Calculated properties

Compound; System; Functional; Remark; Result
Al0.75Sc0.25N in the flat-layer P6_3/mmc-type hexagonal structure (planarity imposed), 16.7% of cation sites occupied by La; Al28Sc12La8N48 SQS supercell, one configuration, coherent with wurtzite (0001) at -1% biaxial strain; LDA; not checked against measurements; "unit-cell dimension a 3.307 angstrom; c-axis length 4.881 angstrom"
amorphous indium gallium zinc oxide with an atomic ratio of In:Ga:Zn = 4:1:1; O atom (bonded to 4 In at 2.09 to 2.46 Å), non-defective cell, melt-quench realization 3; LAK on r²SCAN geometries; "such values missed their lab check; a learned potential made the glass"; ¹⁷O quadrupole coupling constant (C_Q) 3.36 MHz
H2 on β-Si3N4(0001) (6.0 F/nm², 6.0 NH/nm²); not dissociated, surface concentration 0.67E14 cm-2; HSE06-D3//r²SCAN+rVV10; not checked against measurements; adsorption energy, defined as E(adsorbate/surface) − E(surface) − E(free adsorbate) -0.09 eV
InGaZnO4 (amorphous, quench rate = 3 K/ps); "O atom (bonded to 2 In, 1 Ga and 1 Zn; 3.16 Å from the defect) at an O vacancy (charge 0; the missing O was bonded to 3 In; nearest metals In at 1.7 Å, In at 2.1 Å, In at 2.4 Å, Ga at 2.9 Å and Ga at 3.5 Å)"; r2SCAN; "not checked against measurements; a learned potential made the glass; with the core hole its sign may differ"; "initial-state O 1s core-level shift (CLS) from the mean O binding energy in the defect-free film 0.25 eV; initial-state chemical shift of the O 1s XPS binding energy from the same atom's defect-free value 0.04 eV"
the reaction SiCl3I* → SiCl3* + I* on Si-terminated TiSi(210) (axes b < c < a); -; optB88-vdW//rev-vdW-DF2; not checked against measurements; ΔE_rxn (species adsorbed separately) -1.69 eV
amorphous indium gallium zinc oxide with an atomic ratio of In:Ga:Zn = 1:4:1; "In atom (neighbours O at 2.05, 2.05, 2.16, 2.19, 2.20 and 2.56 Å; nearest metal Ga at 3.02 Å; 4.53 Å from the defect) at an O vacancy (charge +1; the missing O was bonded to 2 Ga; nearest metals Ga at 1.9 Å, Ga at 2.4 Å, Zn at 2.7 Å, Ga at 2.9 Å and Zn at 3.0 Å)"; HSE06 on r²SCAN geometries; "not checked against measurements; a learned potential made the glass; this method's Ga and In couplings were 30 to 70% too small in two measured radicals; the isotropic part lacks core polarization; this form is never the stable one in HSE06"; "A_iso(¹¹⁵In) 98.0 MHz; weakest principal hyperfine coupling to the indium-115 nucleus 96.0 MHz; middle eigenvalue of the In-115 hyperfine matrix (ordered by magnitude) 97.0 MHz; largest-magnitude principal value of the ¹¹⁵In hyperfine tensor 100 MHz"
bare Cu(111); "reaction HfCp(NMe2)3 → C11H22HfN3* + H* (by C-H scission; HfCp(NMe2)3 = (cyclopentadienyl)tris(dimethylamido)hafnium) at a full inhibitor layer of diethyl sulfide (bound by Et2S → C4H9S* + ½ H2; 2.7 per nm²), less one molecule per cell,, 1.48 nm² cell, gas at 10 Pa"; transition-state theory on rev-vdW-DF2//r²SCAN+rVV10; "not checked against measurements; an unconfirmed saddle; assumes that the H is carried off; with estimated vibrations"; "lg(r_net / s⁻¹) per site, competing pathways excluded, T = 150 °C -2.3; lg(r_net / s⁻¹) per site, competing pathways excluded, T = 250 °C -2.4; lg(r_net / s⁻¹) per site, competing pathways excluded, T = 350 °C -2.4"
the gas-phase dissociative ionization e⁻ + HNO3 → NO2⁺ + OH + 2 e⁻; parent molecule: nitric acid; PBE0-D3(BJ)//ωB97X-D3(BJ); -; reaction threshold energy from thermochemistry at 0 K 11.76 eV
V + Se system (two neutral atoms in free space); lowest state identified, atoms colliding head-on, vs. initial relative kinetic energy; scalar-relativistic ωB97M-V; not checked against measurements; "distance of closest approach r_0 at E = 1000 eV 0.543 angstrom; distance of closest approach r_0 at E = 3000 eV 0.381 angstrom"
W on In's site near the interface of amorphous Al2O3 on bixbyite In2O3(001); 3.7 Å into the bixbyite In2O3 from interface 1; HISS; "one site in one model; the same calculation in HSE06 missed its lab check"; ε(+3/+2) − E_VBM of bixbyite In2O3 2.73 eV
hydroxylated monoclinic ZrO2(-111), with 4.5 bridging OH per nm²; "F atom (bonded to Zr of the surface; accepting an H bond from O; one of 2 alike) of reacted F2 (split into 2 × F (on Zr)), coverage 0.75 per nm²"; PBEsol ΔSCF on r²SCAN+rVV10 geometries; "its lab check passed, but had no case like this; other products may be lower"; binding energy E_b of the fluorine 1s level with respect to the vacuum level of the surface without adsorbates (calibrated to one measured line) 688.54 eV
gas-phase dissociative electron attachment e⁻ + nPrOH → nPr + OH⁻; parent molecule: 1-propanol; PBE0-D3(BJ)//ωB97X-D3(BJ); not checked against measurements; reaction threshold energy from thermochemistry at 0 K 2.27 eV